orthorhombic La<sub>2</sub>Rh<sub>3</sub> (space group Cmce)
functional: r2SCAN
L*: 80
CIELAB a*: 0.00
b*: 1
metric chroma C*<sub>ab</sub>: 1

Ni2ZnSi (space group Fm-3m)
functional: r2SCAN
Ni 3d projected DOS at the Fermi level (states/eV per Ni atom): 0.47
Zn 3d projected DOS at the Fermi level (states/eV per Zn atom): 0.013
Si 3p projected DOS at the Fermi level (states/eV per Si atom): 0.36

tetragonal Sc<sub>2</sub>Rh<sub>4</sub>Ir<sub>2</sub>C (space group I4/mmm)
functional: r2SCAN
E<sub>form</sub>: -0.69 eV per atom

double perovskite La<sub>2</sub>MnTiO<sub>6</sub>
functional: r2SCAN+U
θ<sub>CW</sub>: -20 K

orthorhombic MnAu<sub>8</sub>In<sub>2</sub> (space group Immm)
functional: r2SCAN
Au–Au nearest-neighbor distance: 2.82 Å
shortest Au–In distance: 2.83 Å
shortest Mn–Au distance: 2.83 Å

GdBiO4 (space group P21/c)
functional: r2SCAN
θ<sub>CW</sub>: -4.6 K

trigonal NiZrTeO<sub>6</sub> (space group P-31c)
functional: r2SCAN+U
elastic shear modulus: 60.4 GPa
Young's modulus E: 158 GPa
Poisson's coefficient ν: 0.31
crystal density: 5.87 g/cm3
bulk modulus under hydrostatic loading: 130 GPa
universal anisotropy index A^U: 0.61

orthorhombic YBi<sub>2</sub>SbO<sub>8</sub> (space group Cmmm)
functional: r2SCAN
Fermi-level density of states: 0.16 per eV per atom